r2SCAN run on H-terminated Si₀.₅Ge₀.₅(100)-(2×1) (one H per dimer atom) after addition of 3.3 HF per nm², recoil ejection of GeH2 from the surface, whole GeH₂ group kicked along the outward surface normal, 2 Ge–Si bonds to the surface, group's Ge atom 3.16 Å below the topmost atom, 1.22 nm² cell, 0 K (remark: not checked against measurements) finished: energy cost of removing a neutral GeH₂ group with both fragment and surface held rigid = 4.58 eV
r2SCAN+rVV10 on r2SCAN geometries run on Si(111):H (1 H per top Si) after H → F exchange at 5.2 sites/nm², recoil ejection of SiF from the surface, SiF group with 3 Si–Si bonds to the solid and its Si at 1.62 Å below the outermost atom, launched as a whole along the outward normal, 1.15 nm² surface cell, T = 0 K (remark: the same calculation in r2SCAN missed its lab check on differences between elements' cohesive energies) finished: energy cost of removing a neutral SiF group with both fragment and surface held rigid = 6.36 eV
r2SCAN run on initially clean Cu(110) surface with Cl at a coverage of 1.4 × 10¹⁴ cm⁻², recoil ejection of Cl from the surface, 0.72 nm² slab at 0 K, outermost Cl launched along the outward normal, 2 bonds to substrate Cu (remark: this method missed its lab check on differences between elements' cohesive energies) finished: neutral Cl removal energy at frozen geometry = 3.73 eV
r2SCAN+rVV10 on r2SCAN geometries run on bare GaAs(110), recoil ejection of As from the surface, kick along the outward normal to the As atom, which has 3 As-Ga bonds to the surface and is outermost, 1.35 nm² cell at 0 K (remark: not checked against measurements) finished: neutral As removal energy at frozen geometry = 5.92 eV
r2SCAN+rVV10 on r2SCAN geometries run on β-Si3N4(0001) with 6.0 Cl and 6.0 NH per nm², recoil ejection of H from the surface, H atom 1.01 Å below the topmost atom, with 1 H-N bond to the surface, recoil along the outward surface normal, 1.50 nm² cell, 0 K (remark: not checked against measurements) finished: neutral H removal energy at frozen geometry = 5.03 eV
r2SCAN run on bare Ge(100), with buckled dimers (p(2×2)), recoil ejection of Ge from the surface, kick along the outward normal to the Ge atom, which has 3 Ge-Ge bonds to the surface and is outermost, 1.28 nm² cell at 0 K (remark: this method missed its lab check on differences between elements' cohesive energies) finished: neutral Ge removal energy at frozen geometry = 5.15 eV
r2SCAN+rVV10 on r2SCAN geometries run on bare amorphous HfO2, recoil ejection of O from the surface, 1.19 nm² slab at 0 K, outermost O launched along the outward normal, 2 bonds to substrate Hf (remark: not checked against measurements; a learned potential made the glass) finished: neutral O removal energy at frozen geometry = 9.62 eV
PBEsol on r2SCAN geometries run on α-cristobalite SiO2(101) with 4.9 single silanols per nm², recoil ejection of H from the surface, kick along the outward normal to the H atom, which has 1 H-O bond to the surface and is outermost, 1.63 nm² cell at 0 K (remark: not checked against measurements) finished: neutral H removal energy at frozen geometry = 5.82 eV
r2SCAN+rVV10 on r2SCAN geometries run on initially bare W(110), then modified (added Cl: 10.6 per nm²), recoil ejection of Cl from the surface, kick along the outward normal to the Cl atom, which has 1 Cl-W bond to the surface and is outermost, 0.85 nm² cell at 0 K (remark: the same calculation in r2SCAN missed its lab check on differences between elements' cohesive energies) finished: neutral Cl removal energy at frozen geometry = 3.84 eV
RPBE on r2SCAN geometries run on clean Al(100), recoil ejection of Al from the surface, kick 50° from the outward normal at a random open azimuth to the Al atom, which has 8 Al-Al bonds to the surface and is outermost, 1.27 nm² cell at 0 K (remark: the same calculation in r2SCAN missed its lab check on differences between elements' cohesive energies) finished: neutral Al removal energy at frozen geometry = 3.66 eV
HSE06 on r2SCAN geometries run on hydroxylated α-Al2O3(0001), with 15.3 bridging OH per nm², recoil ejection of OH from the surface, whole OH group kicked along the outward surface normal, 2 O–Al bonds to the surface, group's O atom 0.86 Å below the topmost atom, 1.37 nm² cell, 0 K (remark: not checked against measurements) finished: energy cost of removing a neutral OH group with both fragment and surface held rigid = 6.54 eV
r2SCAN+rVV10 on r2SCAN geometries run on clean Ru(0001), recoil ejection of Ru from the surface, kick along the outward normal to the Ru atom, which has 9 Ru-Ru bonds to the surface and is outermost, 0.76 nm² cell at 0 K (remark: the same calculation in r2SCAN missed its lab check on differences between elements' cohesive energies) finished: neutral Ru removal energy at frozen geometry = 8.48 eV
PBEsol on r2SCAN geometries run on AlN(10-10), with one F on each top Al and one H on each top N, recoil ejection of NH from the surface, whole NH group kicked along the outward surface normal, 3 N–Al bonds to the surface, group's N atom 1.60 Å below the topmost atom, 0.93 nm² cell, 0 K (remark: not checked against measurements) finished: energy cost of removing a neutral NH group with both fragment and surface held rigid = 8.22 eV
HSE06 on r2SCAN geometries run on clean (-111) surface of monoclinic ZrO₂, recoil ejection of O from the surface, 1.33 nm² slab at 0 K, outermost O launched along the outward normal, 2 bonds to substrate Zr (remark: not checked against measurements) finished: neutral O removal energy at frozen geometry = 9.18 eV